Relaxed structures from a DFT study of interstitial B at the Frank partial of vacancy type in Si (Fd-3m)

They can include metastable forms and reference structures, such as a clean host or a free molecule. Learned potentials proposed many of the starting structures, and made any amorphous part.

The defect in the dipole's cell (BSi616, net moment 0.7 μB), relaxed in r2SCAN:
617
Lattice="21.269 -20.057 -2.2998 19.0102 20.057 1.6686 0 0 15.3992" pbc="T T T"
Si 34.022 -6.041 -0.584
Si 34.032 -3.638 -0.612
Si 36.27 -2.784 -0.62
Si 31.856 -7.076 -0.533
Si 29.373 -3.644 -0.531
Si 20.707 -16.537 -0.351
Si 22.98 -13.417 -0.359
Si 22.993 -11.076 -0.36
Si 29.708 -10.608 -0.437
Si 25.212 -10.243 -0.387
Si 25.203 -7.914 -0.379
Si 27.376 -7.013 -0.418
Si 27.317 -4.717 -0.379
Si 18.62 -1.14 -0.359
Si 18.435 -17.282 -0.347
Si 20.729 -14.19 -0.342
Si 16.194 -13.305 -0.309
Si 16.206 -10.943 -0.297
Si 18.488 -10.325 -0.328
Si 18.509 -8.002 -0.331
Si 20.749 -7.267 -0.347
Si 14.018 -6.876 -0.293
Si 20.752 -4.95 -0.336
Si 14.036 -4.543 -0.326
Si 16.342 -4.167 -0.336
Si 22.944 -4.135 -0.336
Si 23.068 -1.824 -0.268
Si 11.758 -9.707 -0.2
Si 11.727 -7.321 -0.166
B 24.916 -1.103 -0.18
Si 7.353 -6.053 -0.089
Si 24.851 0.885 -0.104
Si 7.388 -3.635 -0.045
Si 9.659 -2.887 -0.048
Si 2.819 -0.386 0.039
Si 7.315 0.436 0.129
Si 27.081 1.418 0.087
Si 9.552 -0.351 0.242
Si 30.773 0.454 1.099
Si 32.977 -0.409 1.183
Si 32.871 -2.854 1.294
Si 13.195 -1.368 1.279
Si 39.7 -0.384 1.297
Si 37.451 0.391 1.269
Si 30.704 -6.353 1.392
Si 30.699 -3.927 1.377
Si 15.476 -1.139 1.44
Si 30.638 2.96 1.361
Si 32.904 3.687 1.354
Si 32.931 6.099 1.397
Si 26.367 -13.272 1.545
Si 26.387 -10.9 1.537
Si 28.573 -9.909 1.505
Si 28.593 -7.528 1.5
Si 26.255 -3.867 1.539
Si 25.94 -1.559 1.505
Si 15.441 1.127 1.536
Si 28.553 7.36 1.47
Si 28.519 9.747 1.508
Si 21.861 -17.293 1.572
Si 24.12 -16.498 1.569
Si 17.317 -14.123 1.609
Si 24.138 -14.137 1.564
Si 19.592 -13.426 1.588
Si 19.615 -11.087 1.594
Si 21.864 -10.326 1.57
Si 15.108 -10.089 1.636
Si 21.879 -7.993 1.576
Si 15.107 -7.745 1.626
Si 17.397 -7.237 1.596
Si 24.097 -7.161 1.554
Si 17.418 -4.939 1.589
Si 24.092 -4.832 1.572
Si 19.635 -4.223 1.587
Si 12.967 -3.652 1.598
Si 19.67 -1.919 1.555
Si 21.828 -1.165 1.589
Si 17.551 1.945 1.61
Si 23.966 4.135 1.638
Si 26.258 4.578 1.637
Si 26.263 6.911 1.606
Si 21.797 10.348 1.647
Si 24.077 10.977 1.61
Si 24.089 13.339 1.621
Si 12.834 -10.638 1.706
Si 21.71 1.136 1.693
Si 23.871 1.851 1.738
Si 17.363 4.224 1.684
Si 12.778 4.418 1.743
Si 19.564 4.998 1.672
Si 19.547 7.306 1.677
Si 14.989 7.806 1.718
Si 21.788 8.026 1.653
Si 15.015 10.167 1.718
Si 17.244 11.04 1.687
Si 17.27 13.393 1.682
Si 19.528 14.18 1.66
Si 19.555 16.532 1.666
Si 21.83 17.287 1.658
Si 8.409 -6.993 1.818
Si 10.655 -6.365 1.784
Si 10.661 -3.947 1.835
Si 12.8 6.795 1.759
Si 10.562 10.581 1.783
Si 3.971 -3.555 1.907
Si 6.242 -2.804 1.896
Si 3.995 2.795 1.943
Si 10.697 3.141 1.935
Si 6.231 3.654 1.936
Si 6.239 6.047 1.914
Si 8.417 7.046 1.884
Si 6.198 -0.391 2.027
Si 27.638 0.068 1.981
Si 3.959 0.402 1.977
Si 10.574 0.675 2.226
Si 29.695 -0.673 2.891
Si 12.617 -0.12 3.146
Si 34.09 0.411 3.135
Si 34.013 -3.646 3.229
Si 36.259 -2.791 3.223
Si 36.32 -0.396 3.186
Si 31.847 -7.07 3.314
Si 34.017 -6.046 3.263
Si 29.566 -3.138 3.269
Si 34.035 2.827 3.26
Si 36.303 3.57 3.253
Si 29.621 3.995 3.318
Si 31.867 7.031 3.339
Si 29.711 -10.614 3.421
Si 27.459 -6.786 3.421
Si 27.477 -4.397 3.437
Si 16.491 -1.898 3.379
Si 29.62 6.409 3.372
Si 18.443 -17.278 3.502
Si 20.715 -16.526 3.499
Si 20.741 -14.175 3.507
Si 22.996 -13.387 3.491
Si 16.183 -13.319 3.541
Si 23.022 -11.035 3.49
Si 18.475 -10.341 3.523
Si 25.25 -10.165 3.464
Si 18.489 -8.022 3.52
Si 25.277 -7.804 3.467
Si 20.726 -7.301 3.505
Si 20.719 -4.993 3.512
Si 14.038 -4.542 3.524
Si 16.344 -4.165 3.514
Si 22.915 -4.219 3.506
Si 18.642 -1.14 3.475
Si 18.555 1.159 3.54
Si 14.231 1.584 3.456
Si 25.176 7.773 3.536
Si 25.168 10.118 3.527
Si 27.441 10.677 3.45
Si 16.195 -10.957 3.553
Si 11.758 -9.707 3.648
Si 14.019 -6.875 3.556
Si 22.77 -1.932 3.562
Si 24.894 -1.148 3.566
Si 20.696 1.928 3.601
Si 27.321 3.661 3.552
Si 13.978 3.868 3.644
Si 20.661 4.234 3.592
Si 16.168 4.819 3.619
Si 22.888 4.924 3.567
Si 16.157 7.146 3.635
Si 22.894 7.232 3.566
Si 18.385 7.991 3.607
Si 18.397 10.324 3.607
Si 13.874 10.887 3.65
Si 20.653 11.09 3.578
Si 13.895 13.267 3.637
Si 20.676 13.431 3.58
Si 16.125 14.136 3.611
Si 22.952 14.138 3.554
Si 16.145 16.5 3.603
Si 18.406 17.295 3.595
Si 11.728 -7.32 3.683
Si 24.829 1.124 3.716
Si 11.667 7.484 3.7
Si 11.7 9.872 3.7
Si 7.352 -6.05 3.759
Si 7.388 -3.634 3.804
Si 9.659 -2.885 3.801
Si 27.108 1.364 3.841
Si 9.56 6.316 3.808
Si 2.82 -0.386 3.889
Si 0.572 0.386 3.862
Si 7.369 2.871 3.865
Si 9.552 3.886 3.855
Si 7.316 0.435 3.98
Si 9.553 -0.351 4.093
Si 30.721 0.365 4.881
Si 32.96 -0.418 5.026
Si 13.205 -1.369 5.127
Si 39.706 -0.385 5.148
Si 37.462 0.393 5.12
Si 30.707 -6.31 5.234
Si 30.717 -3.872 5.202
Si 32.898 -2.856 5.162
Si 30.62 2.912 5.188
Si 32.888 3.661 5.199
Si 32.919 6.08 5.246
Si 28.569 -9.873 5.341
Si 28.6 -7.477 5.336
Si 15.488 -1.138 5.286
Si 28.549 7.369 5.316
Si 21.865 -17.289 5.421
Si 24.122 -16.492 5.417
Si 24.142 -14.128 5.412
Si 19.597 -13.421 5.436
Si 26.369 -13.258 5.391
Si 19.621 -11.082 5.442
Si 26.393 -10.88 5.383
Si 21.874 -10.316 5.419
Si 21.892 -7.983 5.422
Si 17.393 -7.239 5.447
Si 24.117 -7.138 5.401
Si 17.417 -4.941 5.441
Si 24.116 -4.809 5.419
Si 19.635 -4.227 5.441
Si 26.305 -3.86 5.401
Si 12.967 -3.651 5.446
Si 19.629 -1.921 5.427
Si 15.439 1.126 5.385
Si 26.265 6.898 5.449
Si 28.517 9.753 5.356
Si 17.32 -14.12 5.457
Si 15.107 -10.089 5.485
Si 15.104 -7.745 5.476
Si 26.073 -1.568 5.541
Si 21.773 -1.157 5.492
Si 21.704 1.145 5.538
Si 17.547 1.944 5.459
Si 17.365 4.223 5.532
Si 23.955 4.166 5.505
Si 26.257 4.56 5.478
Si 19.567 4.999 5.522
Si 19.548 7.306 5.526
Si 21.791 8.018 5.497
Si 21.799 10.342 5.494
Si 17.245 11.04 5.538
Si 24.076 10.978 5.459
Si 24.088 13.34 5.47
Si 17.269 13.393 5.534
Si 19.528 14.179 5.511
Si 19.556 16.531 5.518
Si 21.831 17.287 5.509
Si 12.834 -10.637 5.554
Si 10.655 -6.363 5.632
Si 23.852 1.891 5.63
Si 12.779 4.417 5.596
Si 12.802 6.795 5.613
Si 14.99 7.807 5.569
Si 15.015 10.168 5.57
Si 10.56 10.585 5.633
Si 8.408 -6.988 5.666
Si 10.661 -3.945 5.684
Si 6.243 -2.805 5.747
Si 8.419 7.042 5.738
Si 3.971 -3.555 5.758
Si 27.683 0.144 5.839
Si 3.959 0.402 5.827
Si 3.997 2.794 5.794
Si 10.698 3.141 5.787
Si 6.232 3.652 5.788
Si 6.24 6.045 5.767
Si 6.198 -0.392 5.878
Si 10.578 0.673 6.077
Si 29.72 -0.651 6.766
Si 36.32 -0.393 7.03
Si 12.622 -0.124 6.996
Si 34.087 0.412 6.975
Si 34.016 -6.035 7.121
Si 34.02 -3.637 7.102
Si 29.589 -3.119 7.13
Si 36.263 -2.787 7.08
Si 34.036 2.827 7.105
Si 36.305 3.572 7.1
Si 29.623 4.003 7.143
Si 31.835 -7.033 7.169
Si 16.477 -1.898 7.24
Si 29.62 6.417 7.21
Si 31.867 7.032 7.186
Si 18.446 -17.275 7.349
Si 20.717 -16.523 7.347
Si 22.999 -13.383 7.34
Si 23.027 -11.03 7.339
Si 29.705 -10.585 7.264
Si 25.254 -10.157 7.313
Si 25.286 -7.795 7.318
Si 27.473 -6.786 7.282
Si 27.51 -4.404 7.303
Si 14.235 1.58 7.308
Si 27.439 10.685 7.296
Si 20.744 -14.172 7.356
Si 16.192 -13.308 7.389
Si 16.202 -10.948 7.401
Si 18.483 -10.334 7.371
Si 18.497 -8.016 7.368
Si 20.736 -7.295 7.352
Si 14.017 -6.874 7.406
Si 20.733 -4.988 7.362
Si 14.035 -4.541 7.373
Si 16.34 -4.166 7.363
Si 22.936 -4.217 7.36
Si 22.779 -1.934 7.427
Si 18.624 -1.14 7.351
Si 18.547 1.16 7.39
Si 27.325 3.682 7.408
Si 20.658 4.235 7.445
Si 22.88 4.941 7.436
Si 22.89 7.243 7.423
Si 25.175 7.771 7.379
Si 25.168 10.117 7.373
Si 20.656 11.084 7.427
Si 20.677 13.427 7.43
Si 22.953 14.138 7.404
Si 18.4 17.294 7.443
Si 11.757 -9.704 7.496
Si 11.727 -7.318 7.532
Si 24.892 -1.125 7.501
Si 20.688 1.928 7.451
Si 13.982 3.863 7.493
Si 16.171 4.817 7.469
Si 16.16 7.145 7.485
Si 18.387 7.99 7.458
Si 18.399 10.324 7.457
Si 13.872 10.891 7.501
Si 13.888 13.271 7.491
Si 16.12 14.136 7.462
Si 16.135 16.5 7.452
Si 7.353 -6.053 7.611
Si 24.844 1.142 7.582
Si 11.665 7.49 7.551
Si 11.696 9.881 7.553
Si 7.389 -3.636 7.655
Si 9.659 -2.887 7.651
Si 2.821 -0.386 7.74
Si 0.575 0.389 7.713
Si 27.119 1.392 7.71
Si 7.369 2.871 7.716
Si 9.552 3.887 7.707
Si 9.561 6.318 7.662
Si 7.316 0.435 7.829
Si 9.553 -0.353 7.942
Si 30.756 0.448 8.702
Si 32.969 -0.4 8.875
Si 32.872 -2.84 9.02
Si 13.202 -1.369 8.982
Si 39.704 -0.383 8.997
Si 37.459 0.396 8.968
Si 30.637 2.961 9.013
Si 32.904 3.683 9.044
Si 30.693 -6.284 9.097
Si 30.672 -3.829 9.118
Si 15.483 -1.14 9.149
Si 32.929 6.096 9.094
Si 26.369 -13.256 9.24
Si 26.393 -10.878 9.234
Si 28.567 -9.867 9.198
Si 28.599 -7.469 9.205
Si 15.442 1.125 9.24
Si 28.545 7.386 9.153
Si 28.515 9.764 9.2
Si 21.863 -17.289 9.271
Si 24.121 -16.491 9.267
Si 17.326 -14.113 9.305
Si 24.142 -14.127 9.262
Si 19.601 -13.417 9.285
Si 19.625 -11.077 9.291
Si 21.878 -10.312 9.268
Si 15.112 -10.082 9.333
Si 21.897 -7.979 9.272
Si 15.107 -7.74 9.325
Si 17.397 -7.235 9.295
Si 24.123 -7.134 9.252
Si 17.418 -4.938 9.288
Si 24.132 -4.804 9.279
Si 19.637 -4.225 9.287
Si 26.328 -3.858 9.265
Si 12.967 -3.653 9.298
Si 19.647 -1.919 9.289
Si 17.551 1.944 9.317
Si 26.254 4.578 9.33
Si 26.262 6.912 9.298
Si 21.799 10.343 9.348
Si 24.078 10.975 9.308
Si 24.089 13.338 9.32
Si 12.837 -10.628 9.402
Si 21.798 -1.158 9.365
Si 21.696 1.143 9.385
Si 17.365 4.223 9.385
Si 23.956 4.166 9.367
Si 12.78 4.413 9.441
Si 19.566 4.998 9.376
Si 19.549 7.305 9.378
Si 14.991 7.807 9.417
Si 21.792 8.019 9.357
Si 15.016 10.169 9.419
Si 17.246 11.04 9.387
Si 17.268 13.394 9.383
Si 19.527 14.179 9.359
Si 19.552 16.531 9.366
Si 21.828 17.287 9.358
Si 8.41 -6.993 9.519
Si 10.655 -6.365 9.483
Si 10.662 -3.947 9.535
Si 26.1 -1.567 9.459
Si 23.84 1.889 9.488
Si 12.805 6.79 9.457
Si 10.554 10.612 9.48
Si 3.97 -3.556 9.607
Si 6.242 -2.805 9.596
Si 3.997 2.798 9.643
Si 10.699 3.137 9.635
Si 6.232 3.659 9.636
Si 6.24 6.055 9.614
Si 8.416 7.061 9.583
Si 6.198 -0.392 9.727
Si 27.716 0.152 9.687
Si 3.96 0.404 9.677
Si 10.574 0.673 9.925
Si 29.785 -0.564 10.576
Si 12.616 -0.121 10.846
Si 34.094 0.419 10.829
Si 36.256 -2.786 10.932
Si 36.322 -0.391 10.881
Si 36.313 3.579 10.947
Si 31.85 -7.08 10.986
Si 34.013 -6.036 10.969
Si 34.006 -3.631 10.951
Si 34.046 2.84 10.952
Si 29.621 4.058 10.961
Si 29.615 6.452 11.047
Si 31.872 7.046 11.033
Si 29.711 -10.615 11.102
Si 27.458 -6.775 11.148
Si 29.54 -3.012 11.116
Si 16.493 -1.897 11.096
Si 18.441 -17.274 11.201
Si 20.714 -16.524 11.198
Si 20.741 -14.173 11.206
Si 22.996 -13.386 11.19
Si 16.207 -13.288 11.238
Si 23.023 -11.033 11.19
Si 18.488 -10.326 11.22
Si 25.25 -10.163 11.164
Si 18.5 -8.01 11.217
Si 25.28 -7.801 11.172
Si 20.736 -7.291 11.199
Si 20.729 -4.983 11.208
Si 14.039 -4.541 11.224
Si 27.49 -4.382 11.205
Si 16.346 -4.165 11.214
Si 22.927 -4.213 11.208
Si 18.645 -1.141 11.214
Si 18.561 1.16 11.246
Si 14.231 1.582 11.158
Si 25.176 7.772 11.234
Si 25.168 10.117 11.225
Si 27.441 10.677 11.152
Si 16.21 -10.934 11.251
Si 11.759 -9.705 11.348
Si 14.02 -6.874 11.257
Si 22.823 -1.925 11.306
Si 20.705 1.926 11.312
Si 27.329 3.709 11.257
Si 13.979 3.866 11.344
Si 20.661 4.233 11.298
Si 16.168 4.819 11.319
Si 22.887 4.928 11.302
Si 16.159 7.146 11.334
Si 22.894 7.235 11.28
Si 18.386 7.991 11.308
Si 18.398 10.325 11.306
Si 13.873 10.89 11.349
Si 20.654 11.09 11.277
Si 13.891 13.272 11.341
Si 20.676 13.431 11.279
Si 16.122 14.137 11.312
Si 22.953 14.137 11.253
Si 16.138 16.502 11.306
Si 18.401 17.296 11.295
Si 11.729 -7.319 11.383
Si 24.961 -1.152 11.45
Si 24.812 1.123 11.443
Si 11.668 7.485 11.39
Si 11.7 9.872 11.385
Si 7.353 -6.053 11.461
Si 7.388 -3.636 11.504
Si 9.659 -2.887 11.501
Si 27.072 1.423 11.514
Si 9.561 6.316 11.5
Si 2.819 -0.385 11.588
Si 0.572 0.39 11.563
Si 7.369 2.87 11.562
Si 9.552 3.886 11.55
Si 7.316 0.435 11.678
Si 9.552 -0.352 11.792
Si 30.809 0.669 12.43
Si 32.94 -0.379 12.719
Si 13.194 -1.368 12.827
Si 39.702 -0.383 12.848
Si 37.457 0.397 12.82
Si 30.679 3.079 12.82
Si 30.724 -6.402 12.927
Si 30.734 -4.001 12.922
Si 32.861 -2.85 12.884
Si 32.944 3.736 12.889
Si 32.949 6.131 12.945
Si 28.57 -9.915 13.033
Si 28.592 -7.538 13.037
Si 15.474 -1.139 12.99
Si 28.552 7.366 13.02
Si 21.86 -17.293 13.12
Si 24.119 -16.499 13.116
Si 24.137 -14.138 13.11
Si 19.595 -13.423 13.136
Si 26.366 -13.275 13.087
Si 19.618 -11.084 13.141
Si 26.386 -10.904 13.079
Si 21.867 -10.324 13.119
Si 21.882 -7.99 13.121
Si 17.4 -7.234 13.147
Si 24.101 -7.159 13.101
Si 17.423 -4.936 13.14
Si 24.084 -4.829 13.136
Si 19.642 -4.22 13.14
Si 26.246 -3.851 13.148
Si 12.966 -3.653 13.147
Si 19.682 -1.916 13.149
Si 15.44 1.126 13.087
Si 28.519 9.751 13.059
Si 17.321 -14.116 13.156
Si 15.111 -10.084 13.185
Si 15.109 -7.741 13.177
Si 21.728 1.137 13.24
Si 17.549 1.945 13.163
Si 23.964 4.137 13.23
Si 17.363 4.224 13.234
Si 26.256 4.575 13.19
Si 19.565 4.998 13.225
Si 26.264 6.909 13.153
Si 19.548 7.306 13.227
Si 21.789 8.026 13.203
Si 21.798 10.348 13.196
Si 17.245 11.04 13.236
Si 24.077 10.977 13.159
Si 24.089 13.339 13.17
Si 17.269 13.394 13.232
Si 19.528 14.18 13.21
Si 19.555 16.532 13.216
Si 21.83 17.287 13.207
Si 12.835 -10.633 13.256
Si 10.656 -6.365 13.333
Si 21.842 -1.166 13.252
Si 12.777 4.419 13.292
Si 12.8 6.797 13.307
Si 14.989 7.807 13.267
Si 15.015 10.168 13.268
Si 10.562 10.579 13.314
Si 8.41 -6.994 13.369
Si 10.661 -3.948 13.384
Si 6.243 -2.805 13.446
Si 28.775 -1.939 13.435
Si 23.888 1.855 13.398
Si 8.418 7.042 13.426
Si 3.971 -3.555 13.457
Si 27.663 0.325 13.544
Si 3.959 0.402 13.525
Si 3.996 2.794 13.491
Si 10.696 3.142 13.484
Si 6.231 3.652 13.483
Si 6.24 6.045 13.459
Si 26.002 -1.53 13.566
Si 6.197 -0.392 13.577
Si 10.574 0.676 13.775
Si 29.865 -0.145 14.337
Si 36.31 -0.389 14.729
Si 12.616 -0.12 14.695
Si 34.076 0.425 14.671
Si 34.032 2.844 14.807
Si 36.304 3.575 14.801
Si 16.474 -1.899 14.935
Si 29.633 3.988 14.85
Si 29.624 6.404 14.918
Si 31.87 7.038 14.889
Si 14.231 1.583 15.007
Si 27.442 10.676 15.002
Si 18.559 1.161 15.09
Si 27.323 3.692 15.115
Si 20.659 4.231 15.145
Si 22.88 4.944 15.135
Si 22.891 7.247 15.123
Si 25.176 7.773 15.085
Si 25.169 10.118 15.076
Si 20.653 11.09 15.127
Si 20.676 13.431 15.129
Si 22.953 14.138 15.104
Si 18.403 17.296 15.143
Si 20.705 1.923 15.153
Si 13.978 3.867 15.193
Si 16.167 4.819 15.168
Si 16.158 7.146 15.184
Si 11.665 7.49 15.245
Si 18.385 7.991 15.157
Si 11.696 9.879 15.242
Si 18.398 10.325 15.156
Si 13.872 10.889 15.198
Si 13.892 13.269 15.186
Si 16.122 14.137 15.161
Si 16.141 16.502 15.152
Si 0.571 0.387 15.412
Si 7.368 2.872 15.413
Si 9.551 3.888 15.403
Si 9.559 6.318 15.354
